DFT results

Q: What does DFT-HSE06 give for substitutional Cd on the In site in silver indium telluride in Pna2_1, orthorhombic (1/8 substitution) (remark: doubtful: it includes the strain energy of another functional's geometry)?
A: The ΔE_sub is 0.77 eV.